Calculated properties

DFT-r2SCAN predicts that the monoclinic Sn₂As₃P(0 2 1) surface in No. 8 has a γ_surf of 0.49 J m-2.